DFT results

At the CCSD(T)//ωB97X-D3(BJ) level, cleavage of the NbF₃–O bond in gas-phase NbOF₃ (remark: not checked against measurements; some of this molecule's thresholds have a large triples correction; a ground state's spin is unsure) shows a dissociation energy at 0 K of 7.89 eV.